transition-state theory with Eckart tunneling on PW6B95-D3(BJ)//ωB97X-D3(BJ) run on gas-phase reaction Al(CH3)3 + SiH3OH → Al(OSiH3)(CH3)2 + CH4, second reactant: a molecular model of a lone silanol, in its smallest model; surface modeled: silica (remark: not checked against measurements; overstated, as the saddle lies below the reactants) finished: log10(k_∞/cm³ molecule⁻¹ s⁻¹) at 100 °C = -11.5, log10(k_∞/cm³ molecule⁻¹ s⁻¹) at 200 °C = -12.1, log10(k_∞/cm³ molecule⁻¹ s⁻¹) at 300 °C = -12.4, log10(k_∞/cm³ molecule⁻¹ s⁻¹) at 400 °C = -12.7
r²SCAN + Boltzmann transport (3- and 4-phonon scattering) run on InP (indium phosphide) (remark: only informally compared with measurements) finished: κ_ph at 300 K for monoisotopic material = 64.9 W m⁻¹ K⁻¹
r²SCAN with semicore states run on melt-quenched amorphous InGaZnO4 (quench rate 3 K/ps), In atom (bonded to 6 O at 2.06 to 2.30 Å), non-defective cell, melt-quench realization 3 (remark: such values missed their lab check, which had only other elements; a learned potential made the glass) finished: ¹¹⁵In nuclear quadrupole coupling constant (C_Q) = -197 MHz
DFT (LDA) run on polar Pca2₁ phase of HfO2 with 6.25 cat.% Mg and compensating vacancies on 3.12% of O sites, no applied stress, one SQS realization with cell contents Hf30Mg2O62 (remark: not checked against measurements) finished: Hill-averaged bulk modulus = 225 GPa, Hill-averaged shear modulus = 104 GPa
ωB97M-V/SMD//B3LYP-D4 with no outer waters run on triply charged cation [Bi(NH3)(H2O)7]³⁺ in water, snub disphenoid, spin singlet finished: Wiberg bond order between bismuth and the ammonia nitrogen = 0.43, minimum Bi–water Wiberg bond order = 0.16, maximum Bi–OH₂ Wiberg bond index = 0.24
r²SCAN+rVV10 run on wurtzite AlN co-doped with Zn (4.17% of cation sites) and Zr (4.17% of cation sites), no applied stress, one SQS realization with cell contents Al44Zn2Zr2N48 finished: average Born effective charge of N perpendicular to the c axis = -2.57 e, average cc component of the Born effective charge tensor of N = -2.74 e
DFT-HSE06 run on ZnO (zinc oxide), Co(Zn), lowest formation energy configuration for each q (remark: not checked against measurements) finished: (0/+1) donor level above the valence band = 1.10 eV, dε(+1/0)/dP, referenced to the VBM = -4 meV/GPa, pressure coefficient of E_C − ε(+1/0) = 21 meV/GPa
r²SCAN+rVV10 run on free-standing (110) slab of tetragonal (P42/nmc) Hf0.5Zr0.5O2 with 2 cation layers, indices defined for lattice constants 3.6, 3.6, 5.2 Å, hafnium and zirconium occupying alternate planes, double-sided adsorption with 2 H2O per side in a 26 Å² cell (remark: not checked against measurements; the bare film was held to its symmetry; sensitive to the arrangement of H) finished: change in ionization potential relative to the bare film (from the bulk VBM, averaged over both surfaces) = -2.83 eV
rev-vdW-DF2 run on HCl* dissociation into Cl* and H* on O-precovered, Si-terminated tetragonal MoSi2(112) (14.5 O/nm²), cell cross-section 1.24 nm^2 (remark: not checked against measurements; the surface itself rearranges; the layer rearranges into a higher form than its reference, and a lower one may exist; the layer has a lower arrangement that the search missed; may include a further rebuilding of the surface) finished: reaction energy at infinite separation of the adsorbed species = -1.36 eV
RPBE//rev-vdW-DF2 run on OH* → H* + O* on O-precovered Ru(0001) (7.9 O atoms/nm²), cell cross-section 1.02 nm^2 (remark: not checked against measurements) finished: reaction energy at infinite separation of the adsorbed species = 0.13 eV
RPBE//rev-vdW-DF2 run on reaction Rh(Me-amd)(CO)2* → Rh(Me-amd)(CO)* + CO* on Si-terminated MnP-type RhSi(011) (axes b < a < c), Me-amd: N,N'-dimethylacetamidinate (remark: the saddle has no imaginary mode on a rigid slab) finished: E_a from the adsorbed reactant = 0.78 eV, transition-state energy referenced to the vapor-phase reactant = -0.84 eV
DFT-r2SCAN run on amorphous In-Ga-Zn oxide (In:Ga:Zn = 2:2:1), In atom (bonded to 5 O; 3.06 Å from the defect) at interstitial H (charge -1; as a hydroxyl; nearest metals Zn at 2.4 Å, In at 2.7 Å, In at 2.8 Å, Ga at 2.9 Å and In at 3.1 Å) (remark: not checked against measurements; a learned potential made the glass; metals trap two of the electrons, and in HSE06 such forms are almost never as stable as charge +1; without the cell's charged background, about 0.2 eV higher per unit of positive charge; with the core hole its sign may differ) finished: In 1s binding energy shift without final-state effects, relative to the In average in the defect-free film = -0.25 eV, initial-state chemical shift of the In 1s XPS binding energy from the same atom's defect-free value = -0.04 eV
collision-limit rate theory on PBE0-D3(BJ)//ωB97X-D3(BJ) run on the gas-phase protolysis CuCl + CH3OH → Cu(CH3O) + HCl (remark: the same calculation in ωB97M-V missed its lab check on rates; no saddle was found, and the real rate may be far lower; the pair may be trapped as a complex) finished: base-10 logarithm of an upper limit to the limiting high-pressure rate constant k_∞ in cm³ molecule⁻¹ s⁻¹ at 100 °C = -27.8, base-10 logarithm of an upper limit to the limiting high-pressure rate constant k_∞ in cm³ molecule⁻¹ s⁻¹ at 200 °C = -23.8, base-10 logarithm of an upper limit to the limiting high-pressure rate constant k_∞ in cm³ molecule⁻¹ s⁻¹ at 300 °C = -21.3, base-10 logarithm of an upper limit to the limiting high-pressure rate constant k_∞ in cm³ molecule⁻¹ s⁻¹ at 400 °C = -19.4
DFT-r2SCAN run on amorphous 1:1:2 indium-gallium-zinc oxide, Ga atom (neighbours O at 1.77, 1.83, 1.86 and 2.06 Å; nearest metal Ga at 2.74 Å; 3.21 Å from the defect) at an O vacancy (charge +2; the missing O was bonded to 2 Ga and 1 Zn; nearest metals Zn at 1.9 Å, Ga at 2.2 Å, Zn at 2.5 Å, Zn at 2.6 Å and Ga at 2.9 Å) (remark: such values missed their lab check; a learned potential made the glass; includes a lasting rearrangement of the glass) finished: nuclear quadrupole coupling constant C_Q of ⁷¹Ga = 36.7 MHz, asymmetry parameter of the nuclear quadrupole interaction = 0.73
DFT-PBEsol run on Ce-substituted Pca2₁ HfO2, 12.5% of cation sites, (111) film, 0% biaxial strain, one Hf28Ce4O64 SQS (remark: not checked against measurements) finished: mean static relative permittivity at constant strain = 25.1, out-of-plane static dielectric constant at fixed strain = 25.1, tr(ε_∞)/3 = 5.50, ε_11^S (static, a = long axis) = 22.2, static relative permittivity ε_r along the b axis at constant strain = 27.1, ε_cc(0) at fixed strain, c being the polar axis = 26.1
CCSD(T)//ωB97X-D3(BJ) run on ZrHF2 → ZrHF + F (gas phase) (remark: not checked against measurements) finished: BDE(0 K) = 7.02 eV
r²SCAN+rVV10 run on methyl-terminated amorphous SiO2 with residual OH (2.8 Si-CH3 and 1.4 OH per nm²), a model of SiOCH, NH3 adsorbed on a full inhibitor layer of bis(dimethylamino)dimethylsilane (bound by SiMe2(NMe2)2 + H* → SiC4H12N* + C2H7N; 0.7 per nm²), simulation cell cross-section 1.45 nm² (remark: one patch of a glass that a learned potential made; the slab may have a lower form) finished: shortest adsorbate–surface H–O distance (H of the adsorbate, O of the surface) = 2.44 Å, net charge of the adsorbed molecule by Bader charge analysis = 0.01 e
ωB97M-V/SMD//B3LYP-D4 with no outer waters run on [Fe(C3H2O4)(H2O)4]+ in aqueous media, octahedral, sextet, ligand bound by 2 carboxyl O; ligand, in any protonation state: malonate finished: orbital energy of the HOMO = -10.260 eV, ε_LUMO (orbital may be diffuse) = -1.743 eV, ΔG_solv (implicit solvent) = -487.5 kJ/mol, μ (center-of-mass origin) = 24.26 D
r²SCAN+rVV10 run on single Mo adatom on Cu(100) with Au in a quarter of its top layer (remark: not checked against measurements; the adatom is metastable, as it's lower once it enters or rearranges the surface; the added element's arrangement is assumed) finished: hopping barrier along the easiest diffusion direction = 0.413 eV, activation energy for adatom exchange with a surface atom = 0.627 eV
rev-vdW-DF2//r²SCAN+rVV10 run on pristine m-HfO2(-111) after substitution of S for 5.3 O/nm², 1.31 nm^2 surface supercell finished: vacuum level offset between the modified and unmodified surfaces (modified minus unmodified), referenced to the bulk-like region of the slab = 1.26 eV
DFT-PBEsol run on hexagonal Co [#194], compressed along the [0001] axis, cell otherwise free to relax finished: net magnetic moment M per cell of 2 atoms at strain ε = −0% = 3.14 μ_B, net magnetic moment M per cell of 2 atoms at strain ε = −0.8% = 3.13 μ_B, net magnetic moment M per cell of 2 atoms at strain ε = −2% = 3.11 μ_B, net magnetic moment M per cell of 2 atoms at strain ε = −4% = 3.08 μ_B, net magnetic moment M per cell of 2 atoms at strain ε = −6% = 3.06 μ_B, net magnetic moment M per cell of 2 atoms at strain ε = −8% = 3.02 μ_B
DFT-r2SCAN run on Si, Al(Si)–B(Si) complex, charge -1, C3v symmetry, atom: the defect's Al, with 1 B and 3 Si as neighbours (remark: a nearby empty level may soften the modes too much) finished: on-site force constant along the stiffest axis (all other atoms fixed) = 9.67 eV/Å², second-largest eigenvalue of the single-atom Hessian (all other atoms frozen) = 8.98 eV/Å², on-site force constant along the softest direction (all other atoms fixed) = 8.13 eV/Å²
r²SCAN+rVV10 run on a-SiC:H with 42 at.% H (modeled as Si40C44H60), reaction Si-Si + HCl → Si-Cl + H-Si of one molecule with one Si-Si bond, at one 2.49 Å bond picked for a low product, with the attacked Si bonded to 1 H, 2 C and 1 Si, and the leaving Si to 3 C and 1 Si at angles of 98°, 107° and 135° to the bond (remark: barely checked against measurements; the glass is a bond-switching model; probably about 0.2 eV too low, to judge by coupled cluster on molecules; the highest of 3 saddles) finished: reaction barrier measured from the free molecule and the empty glass = 2.18 eV, activation energy relative to the molecule's lowest-energy state next to the bond = 1.89 eV
r²SCAN on r²SCAN+rVV10 geometries run on clean Si-Co-Si trilayer-terminated CoSi2(111), C atom (in C6H16NSi; bonded to 3 H and C; one of 4 alike) of reacted SiH3(NiPr2) (split into C6H16NSi (on Co and Si) and H (on Co and Si)), 0.91 nm⁻² coverage (remark: other products may be lower) finished: Bader charge on C in the ground state = -0.02 e, Bader charge of C with the core hole (hole charge included) = -1.14 e, adsorbate Bader electron gain in the core-hole state (overstates charge transfer) = 0.39, initial-state C 1s CLS range over like atoms (max − min) = 0.24 eV
LAK on r²SCAN geometries run on amorphous ternary oxide containing gallium and zinc in a mole ratio of 2 to 1, O atom (bonded to 2 Ga and 1 Zn; 2.96 Å from the defect) at an O vacancy (charge +2; the missing O was bonded to 3 Ga; nearest metals Ga at 2.2 Å, Ga at 2.2 Å, Ga at 2.8 Å, Ga at 3.3 Å and Zn at 3.4 Å) (remark: such values missed their lab check; a learned potential made the glass; includes a lasting rearrangement of the glass; the sign means little, as η is near 1) finished: oxygen-17 quadrupolar coupling C_Q = 4.00 MHz
transition-state theory on r²SCAN+rVV10 run on bare (110) face of tungsten, reaction Mo(PhEt)2 → C16H19Mo* + H* (by C-H scission; Mo(PhEt)2 = bis(ethylbenzene)molybdenum) at a full inhibitor layer of acetic acid (bound by AcOH → C2H3O2* + ½ H2; 7.4 per nm²), 1.48 nm² supercell, gas pressure 10 Pa (remark: not checked against measurements; a structure isn't fully relaxed; from a constrained structure, not a true saddle; the inhibitors move aside, over an unknown barrier; with estimated vibrations) finished: log10 of the frequency factor for reaction of the adsorbed molecule in s⁻¹ at 250 °C = 11.6, lg(k/s⁻¹) for the reaction starting from the adsorbed state, 250 °C = -34.0
LAK on r²SCAN geometries run on amorphous In-Ga-Zn oxide (In:Ga:Zn = 2:3:1), In atom (bonded to 6 O at 2.09 to 2.25 Å), defect-free, quenched sample 2 (remark: such values missed their lab check, which had only other elements; a learned potential made the glass) finished: ¹¹⁵In nuclear quadrupole coupling constant (C_Q) = 200 MHz
transition-state theory on optB88-vdW//r²SCAN+rVV10 run on bare TiN(100), reaction [C5H4N]* + Mo(NtBu)2(NMe2)2 → NMe2* + [C5H4N]Mo(NtBu)2(NMe2)* (Mo(NtBu)2(NMe2)2 = bis(tert-butylimido)bis(dimethylamido)molybdenum) at a full inhibitor layer of pyridine (bound by pyridine → C5H4N* + ½ H2; 4.5 per nm²), 1.78 nm² cell, gas at 10 Pa (remark: not checked against measurements; from a constrained structure, not a true saddle; the final products' energy is unknown; with estimated vibrations) finished: log10 of net reaction events per site per second at 150 °C, disregarding competing reactions = -59.9, log10 of net reaction events per site per second at 250 °C, disregarding competing reactions = -49.8, log10 of net reaction events per site per second at 350 °C, disregarding competing reactions = -43.0
ωB97M-V//ωB97X-D3(BJ) run on gas-phase dissociative ionization e⁻ + SiCl2(OSiMe3) → SiCl(OSiMe3) + Cl⁺ + 2 e⁻ (remark: not checked against measurements) finished: reaction threshold energy from thermochemistry at 0 K = 15.64 eV
LAK + Landauer transport run on S replacing Si at a (111) twin boundary in NiSi (MnP-type), GB solute coverage = 0.88 atoms nm⁻² (remark: the same calculation in r2SCAN missed its lab check on pure metals' clean boundaries; may not be converged) finished: excess specific resistance relative to the clean boundary = 0 fΩ m², specific resistance = 1.62 fΩ m², average electron reflection coefficient = 49.6 %, ballistic Landauer conductance per unit area = 0.3059 ×10¹⁵ S/m²
r²SCAN+rVV10 run on atomic H adsorbed on GaAs(100)-(2×2), ending in As-S pairs, adsorbate density 0.78 nm^-2 (remark: a bond of the surface opens) finished: surface deformation energy = 1.45 eV, interaction energy between the deformed adsorbate and the deformed surface = -3.42 eV, nonlocal vdW term of the adsorption energy = -0.01 eV, ΔZPE of adsorption = 0.21 eV, highest normal-mode wavenumber of the adsorbate in the harmonic approximation = 2314 1/cm
transition-state theory on rev-vdW-DF2//r²SCAN+rVV10 run on amorphous Ta2O5 with 4.7 OH/nm², reaction [C4H9S]* + Ru(tmm)(CO)3 → [C4H9S]Ru(tmm)(CO)2* + CO (Ru(tmm)(CO)3 = tricarbonyl(trimethylenemethane)ruthenium) at a full inhibitor layer of butanethiol (bound by BuSH + OH* → C4H9S* + H2O; 3.1 per nm²), less one molecule per cell,, 1.27 nm² supercell, gas pressure 10 Pa (remark: not checked against measurements; an unconfirmed saddle; one patch of a glass that a learned potential made; the slab has a lower form; with estimated vibrations) finished: lg(k/s⁻¹) for the reaction starting from the adsorbed state, 250 °C = -6.8